| formula | symmetry | case | functional | remark | conduction band minimum below the vacuum level [eV] | observed |
|---|---|---|---|---|---|---|
| Mg2CdZnO4 | P3m1 | (11-20) surface, 8.3 Å film | PBE+D3 | - | 4.1 | - |
| gamma-gallium selenide | - | ultrathin sheet, 1L | revPBE+D3(BJ) | - | 3.7 | GaSe (phase not stated): electron affinity = 3.35 eV |
| MnBiSbTe4 | - | sheet | PBEsol | - | 4.1 | - |
| Al4TeSeS2 | - | neutral S vacancy (site 2 of 2) in a sheet, 32-atom cell | HSE06@PBE | doubtful | 4.0 | - |
| AlGaNP (11-20) | P3m1, no. 156 | 3.5 Å thick layer | HSE06 | - | 2.8 | - |
| CdBaSbF (100) | P4/nmm, no. 129 | 7.0 Å thick layer | PBE+D3(BJ) | - | 2.7 | - |
| Ge3Si | P3m1 | (11-20) surface, 6.0 Å film, hydrogen-capped | PBE | - | 3.1 | - |
| Cd2ZnTe3 | I-4m2 | (100) surface, 9.0 Å film | HSE06 | - | 3.3 | - |